## ZrCuSiP [P4/nmm]
r²SCAN results
modulus of elasticity in shear: 97 GPa
Young's modulus of elasticity: 237 GPa

## Hf3NiC [Cmcm]
r²SCAN results
modulus of elasticity in shear: 90 GPa
Young's modulus of elasticity: 228 GPa

## Hf$_{2}$Sn [P6$_{3}$/mmc, No. 194]
r²SCAN results
modulus of elasticity in shear: 60 GPa
Young's modulus of elasticity: 155 GPa

## ordered Ni$_{3}$Sn$_{0.5}$Si$_{0.5}$ [P4/mmm, No. 123]
r²SCAN results
modulus of elasticity in shear: 95 GPa
Young's modulus of elasticity: 246 GPa

## Hf$_{2}$Se (dihafnium selenide) [P6$_{3}$/mmc, No. 194]
r²SCAN results
modulus of elasticity in shear: 74 GPa
Young's modulus of elasticity: 185 GPa

## Nb$_{2}$CP MAX phase
r²SCAN results
modulus of elasticity in shear: 148 GPa
Young's modulus of elasticity: 366 GPa

## WSi [P2$_{1}$3, No. 198]
r²SCAN results
modulus of elasticity in shear: 141 GPa
Young's modulus of elasticity: 356 GPa

## sodalite-type Sr$_{4}$Al$_{6}$O$_{12}$Te
r²SCAN results
modulus of elasticity in shear: 39 GPa
Young's modulus of elasticity: 101 GPa